Compound & System & Method & Remark & Result \\
\hline
a-Ti–O (33.3 at.% Ti and 66.7 at.% O) & O-site N (NO), averaged over sites & r2SCAN & the same calculation in HSE06 failed its lab check; a learned potential made the glass & charge-state transition level (0/+1) referenced to the VBM 1.94 eV; charge-state transition level (−1/0) referenced to the VBM 1.21 eV; charge-state transition level (−1/+1) referenced to the VBM 1.57 eV \\
a-In–O (40 at.% In and 60 at.% O) & In-site Ta (TaIn), averaged over sites & HSE06 & this method failed its lab check; a learned potential made the glass; only 1 of 6 sites gave a value & charge-state transition level (0/+2) referenced to the VBM 2.67 eV; charge-state transition level (0/+2) under the CBM -0.76 eV \\
a-Zn–Sn–O (20 at.% Zn, 20 at.% Sn and 60 at.% O) & C interstitial (C$_\text{i}$), averaged over sites & r2SCAN & the same calculation in HSE06 failed its lab check; a learned potential made the glass; only 2 of 6 sites gave a value & charge-state transition level (+3/+4) referenced to the VBM 1.42 eV; charge-state transition level (+2/+3) referenced to the VBM 0.64 eV; charge-state transition level (+1/+2) referenced to the VBM 1.79 eV; charge-state transition level (0/+1) referenced to the VBM 1.37 eV \\
a-Ta–O (28.6 at.% Ta and 71.4 at.% O) & O-site S (SO), averaged over sites & HSE06 & this method failed its lab check; a learned potential made the glass & charge-state transition level (+1/+2) referenced to the VBM 2.77 eV; charge-state transition level (+1/+2) under the CBM 2.11 eV; charge-state transition level (0/+1) referenced to the VBM 1.90 eV; charge-state transition level (0/+1) under the CBM 2.99 eV; charge-state transition level (−1/0) referenced to the VBM 4.48 eV; charge-state transition level (−1/0) under the CBM 0.41 eV \\
a-Hf–O (33.3 at.% Hf and 66.7 at.% O) & Hf-site Ge (GeHf), averaged over sites & r2SCAN & the same calculation in HSE06 failed its lab check; a learned potential made the glass & charge-state transition level (0/+1) referenced to the VBM 0.23 eV; charge-state transition level (−1/0) referenced to the VBM 3.08 eV; charge-state transition level (−2/−1) referenced to the VBM 2.11 eV; charge-state transition level (−2/0) referenced to the VBM 2.60 eV \\
amorphous Si2N2O & interstitial Cu, mean over sites & HSE06 & this method failed its lab check in oxides; a learned potential made the glass & charge-state transition level (−1/+1) referenced to the VBM 2.97 eV; charge-state transition level (−1/+1) under the CBM 1.71 eV \\
a-Si–O (33.3 at.% Si and 66.7 at.% O) & Si-site W (WSi), averaged over sites & HSE06 & this method failed its lab check; a learned potential made the glass; HSE06 spreads holes too much in silica & charge-state transition level (+1/+2) referenced to the VBM 2.11 eV; charge-state transition level (+1/+2) under the CBM 5.38 eV; charge-state transition level (0/+1) referenced to the VBM 4.08 eV; charge-state transition level (0/+1) under the CBM 3.42 eV; charge-state transition level (−1/0) referenced to the VBM 6.07 eV; charge-state transition level (−1/0) under the CBM 1.42 eV \\
a-Hf–Si–N–O (18.2 at.% Hf, 18.2 at.% Si, 18.2 at.% N and 45.5 at.% O) & Si antisite on the O site (SiO), averaged over sites & HSE06 & this method failed its lab check in oxides; a learned potential made the glass & charge-state transition level (−1/+2) referenced to the VBM 2.94 eV; charge-state transition level (−1/+2) under the CBM 1.45 eV \\
a-Zr–O (33.3 at.% Zr and 66.7 at.% O) & Zr-site Ce (CeZr), averaged over sites & HSE06 & this method failed its lab check; a learned potential made the glass; the carrier often lies away from the defect & charge-state transition level (0/+1) referenced to the VBM 0.81 eV; charge-state transition level (0/+1) under the CBM 4.40 eV \\
a-In–Ga–Zn–O (14.3 at.% In, 14.3 at.% Ga, 14.3 at.% Zn and 57.1 at.% O) & Zn-site C (CZn), averaged over sites & HSE06 & this method failed its lab check; a learned potential made the glass; often metastable & charge-state transition level (0/+2) referenced to the VBM 3.07 eV; charge-state transition level (0/+2) under the CBM -0.40 eV \\
a-Te–O (33.3 at.% Te and 66.7 at.% O) & O-site Cl (ClO), averaged over sites & HSE06 & this method failed its lab check; a learned potential made the glass & charge-state transition level (0/+1) referenced to the VBM 2.74 eV; charge-state transition level (0/+1) under the CBM 1.18 eV \\
a-La–Al–O (20 at.% La, 20 at.% Al and 60 at.% O) & holes trapped by the film itself, averaged over sites & HSE06 & this method failed its lab check; a learned potential made the glass & charge-state transition level (+1/+2) referenced to the VBM 1.54 eV; charge-state transition level (+1/+2) under the CBM 3.73 eV; charge-state transition level (0/+1) referenced to the VBM 0.91 eV; charge-state transition level (0/+1) under the CBM 4.36 eV; charge-state transition level (0/+2) referenced to the VBM 1.22 eV; charge-state transition level (0/+2) under the CBM 4.04 eV \\